Formula & Space group & Case & Functional & Result \\
\hline
Al2 As4 In3 Sb1 & Imm2 & (010) slab, 8.5-Å-thick slab & HSEsol+SOC & ionization energy 5.12 eV \\
Cr8 V1 & I4/mmm & (100) slab, 12.7-Å-thick slab & MACE-MPA-0 (machine-learned potential) & surface energy 3.63 J/m² \\